Calculated properties

| Crystal | Space group | Method | Mean Bader atomic volume of silver [Å^3] | Mean Bader atomic volume of zirconium [Å^3] | Mean Bader atomic volume of fluorine [Å^3] |
|---|---|---|---|---|---|
| silver zirconium fluoride AgZrF₅ | Immm | DFT (r2SCAN) | 21.3 | 9.9 | 16.9 |